1. Nb5Mo [Cmmm]: MACE-MPA-0 (machine-learned potential) (remark: without LO-TO splitting) highest-frequency Γ mode without LO–TO splitting 226 cm^-1
2. Cu2CdGeSe3Te [No. 8], +1% uniaxial deformation along [010], cell otherwise fixed: r²SCAN (remark: without LO-TO splitting) highest-frequency Γ mode without LO–TO splitting 250 cm^-1
3. Zn5SeTe4 [No. 82]: Stillinger-Weber (force field) (remark: without LO-TO splitting) highest-frequency Γ mode without LO–TO splitting 304 cm^-1
4. Mg3Cu2In [No. 123]: r²SCAN (remark: without LO-TO splitting) highest-frequency Γ mode without LO–TO splitting 269 cm^-1